Computed values

Within r2SCAN+U+rVV10, RbMgVCl6 (C2) is found to have an average volume per atom of 27.9 Å3/atom.